First-principles data

| formula | case | functional | remark | result |
|---|---|---|---|---|
| thermally activated (plasma-free) ALD of WSi2 on tetragonal WSi2(112) with Si termination, half-cycles in the order WBr5, SiH3Cl | doses: 10 Pa for 2 s then 100 Pa for 10 s, with 5 s purges | a mean-field microkinetic model on optB88-vdW//rev-vdW-DF2 (worse than guessing on published processes) | this model missed its lab check; growth from the precursor alone may be false; some by-products' volatility is assumed; saturation is unsure, as dense layers rebuild the surface; etching; that may be false, as this functional puts deposition too far uphill; the amount may depend on the film's assumed reach | net Si growth per cycle (400 °C) -2.3 atoms/nm²; net W growth per cycle (400 °C) -1.2 atoms/nm² |
| thermal ALD of TiSi2 on Si-terminated C54-TiSi2(111) from Ti(CH3CH(CH3)O)4, then Si2Cl6, then H2 | doses: 10 Pa for 2 s then 100 Pa for 10 s then 100 Pa for 10 s, with 5 s purges | a mean-field microkinetic model on r²SCAN+rVV10//rev-vdW-DF2 (worse than guessing on published processes) | this model missed its lab check; the model has no sink for the precursor's carbon, so any that stays limits growth; saturation is unsure, as dense layers rebuild the surface; no growth of TiSi2, with solid SiO2 favoured; that may be false, as this functional puts deposition too far uphill; not yet steady | net Si growth per cycle (300 °C) 0.012 atoms/nm²; net Ti growth per cycle (300 °C) 0.00 atoms/nm² |
| TaSi2 thermal ALD on Si-terminated TaSi2(10-12) with a TaCp(CO)4/purge/SiH3CH3/purge cycle | doses: 10 Pa for 2 s then 100 Pa for 10 s, with 5 s purges | a mean-field microkinetic model on RPBE//rev-vdW-DF2 (worse than guessing on published processes) | this model missed its lab check; the model has no sink for the precursor's carbon, so any that stays limits growth; saturation is unsure, as dense layers rebuild the surface; no growth of TaSi2, with solid SiC favoured; that may be false, as this functional puts deposition too far uphill | net Si growth per cycle (300 °C) 0.00 atoms/nm²; net Ta growth per cycle (300 °C) 0.00 atoms/nm²; net Si growth per cycle (400 °C) 0.00 atoms/nm²; net Ta growth per cycle (400 °C) 0.00 atoms/nm² |